First-principles data

LDA predicts that rhombohedral Sb (R-3m, No. 166) (remark: doubtful: the k-mesh, or the interpolation on it, may be too coarse) has an electronic DOS in a window of about ±0.2 eV centered on the Fermi energy of 0.071 states/eV per atom. SOGGA gives trigonal ordered HfSe1.5Te0.5 (P3m1, No. 156) (-1.5% [1-100] uniaxial strain) an electronic DOS in a window of about ±0.2 eV centered on the Fermi energy of 0.197 states/eV per atom. HSE06 predicts that MoWO5 (I4mm) has an electronic DOS in a window of about ±0.2 eV centered on the Fermi energy of 0.321 states/eV per atom, an isotropic shear modulus μ (Hill approximation) of 55.16 GPa, a Hill Young's modulus E_H of 148.9 GPa, an elastic modulus C11 of 334.8 GPa, an elastic modulus C12 of 195.4 GPa and an elastic modulus C13 of 113.5 GPa. HSE06 gives hexagonal CuScSi (P63/mmc, No. 194) an electronic DOS in a window of about ±0.2 eV centered on the Fermi energy of 0.261 states/eV per atom, an isotropic shear modulus μ (Hill approximation) of 74.43 GPa, a Hill Young's modulus E_H of 181.8 GPa, an elastic modulus C11 of 251.7 GPa, an elastic modulus C12 of 71.99 GPa and an elastic modulus C13 of 64.23 GPa. r²SCAN predicts that orthorhombic ordered Hf2Nb2In0.5Ga0.5 (Cmmm, No. 65) has an electronic DOS in a window of about ±0.2 eV centered on the Fermi energy of 0.871 states/eV per atom. MGGAC predicts that trigonal Hf2Se4Te2V (P3m1, No. 156) (cell parameters taken from Hf2SnSe4Te2) has an electronic DOS in a window of about ±0.2 eV centered on the Fermi energy of 0.264 states/eV per atom, a degree of spin polarisation around E_F of 63.76 % and a max. atomic spin moment m_s of 1.775 Bohr magnetons. LDA predicts that tetragonal Au2Si2Y (I4/mmm, No. 139) has an electronic DOS in a window of about ±0.2 eV centered on the Fermi energy of 0.235 states/eV per atom. WC predicts that RhPtAl2 (Fm-3m) has an electronic DOS in a window of about ±0.2 eV centered on the Fermi energy of 0.636 states/eV per atom and a mean Fermi velocity ⟨v_F⟩ of 4.891 10⁵ m/s. LDA (VWN) predicts that L12 Rh3Ti (under uniaxial strain of +3% in the [111] direction, other dimensions fixed) has an electronic DOS in a window of about ±0.2 eV centered on the Fermi energy of 0.986 states/eV per atom and a mean Fermi velocity ⟨v_F⟩ of 3.855 10⁵ m/s. HSE06 predicts that tetragonal CoRh2Zn (P4/mmm, No. 123) has an electronic DOS in a window of about ±0.2 eV centered on the Fermi energy of 0.291 states/eV per atom, a degree of spin polarisation around E_F of -48.73 % and a max. atomic spin moment m_s of 2.471 Bohr magnetons. r2SCAN-L gives MoRu2 (P63/mmc) an electronic DOS in a window of about ±0.2 eV centered on the Fermi energy of 0.963 states/eV per atom. GGA-PBEsol gives Al4N3Sb (Pmm2) (on the lattice of Al4N3As) an electronic DOS in a window of about ±0.2 eV centered on the Fermi energy of 0.122 states/eV per atom. HSE06 gives orthorhombic B4TiY (Immm, No. 71) an electronic DOS in a window of about ±0.2 eV centered on the Fermi energy of 0.188 states/eV per atom. GGA-PBEsol predicts that Pt5Au (P4/mmm) (at 5 GPa) has an electronic DOS in a window of about ±0.2 eV centered on the Fermi energy of 1.455 states/eV per atom. r2SCAN+SOC gives tetragonal Ge2MgPdSr (I-4m2, No. 119) an electronic DOS in a window of about ±0.2 eV centered on the Fermi energy of 0.314 states/eV per atom. AM05 gives cubic AuMgPtSc (F-43m, No. 216) an electronic DOS in a window of about ±0.2 eV centered on the Fermi energy of 0.502 states/eV per atom and a mean Fermi velocity ⟨v_F⟩ of 7.778 10⁵ m/s. r²SCAN predicts that tetragonal CuIn3Pd4 (P4/mmm, No. 123) has an electronic DOS in a window of about ±0.2 eV centered on the Fermi energy of 0.336 states/eV per atom. GGA-PBEsol predicts that orthorhombic Ge6LaPt2Sr (Amm2, No. 38) has an electronic DOS in a window of about ±0.2 eV centered on the Fermi energy of 0.323 states/eV per atom, an isotropic shear modulus μ (Hill approximation) of 41.73 GPa, a Hill Young's modulus E_H of 109.7 GPa, a VRH Poisson's ratio of 0.315, a longitudinal wave velocity of the polycrystalline aggregate of 4.205 km/s and a S-wave velocity of the polycrystalline material of 2.187 km/s. r2SCAN+SOC gives hexagonal AgGeTi6 (P-6m2, No. 187) (remark: doubtful: the average over energy may be far from the value at the Fermi level itself, and can even change the other way) an electronic DOS in a window of about ±0.2 eV centered on the Fermi energy of 1.048 states/eV per atom. r²SCAN gives HfNi2Si2 (I4/mmm) (on the lattice of TiNi2Si2) an electronic DOS in a window of about ±0.2 eV centered on the Fermi energy of 0.591 states/eV per atom. r²SCAN gives triclinic Hf4Mg3Zr2 (P-1, No. 2) (pressure: 2 GPa) an electronic DOS in a window of about ±0.2 eV centered on the Fermi energy of 0.494 states/eV per atom. rVV10 predicts that rhombohedral ordered AlP0.5As0.5 (R-3m, No. 166) has an electronic DOS in a window of about ±0.2 eV centered on the Fermi energy of 0.331 states/eV per atom. GGA-PBEsol predicts that AlYSn2 (I4/mmm) has an electronic DOS in a window of about ±0.2 eV centered on the Fermi energy of 0.390 states/eV per atom, a mean Fermi velocity ⟨v_F⟩ of 7.822 10⁵ m/s, an isotropic shear modulus μ (Hill approximation) of 35.15 GPa, a Hill Young's modulus E_H of 89.96 GPa, an elastic modulus C11 of 95.68 GPa and an elastic modulus C12 of 64.70 GPa. GGA-PBEsol gives trigonal CaInNi2Zn2 (P-3m1, No. 164) an electronic DOS in a window of about ±0.2 eV centered on the Fermi energy of 0.416 states/eV per atom, an isotropic shear modulus μ (Hill approximation) of 37.25 GPa, a Hill Young's modulus E_H of 95.44 GPa, an elastic modulus C11 of 167.7 GPa, an elastic modulus C12 of 64.25 GPa and an elastic modulus C13 of 45.74 GPa.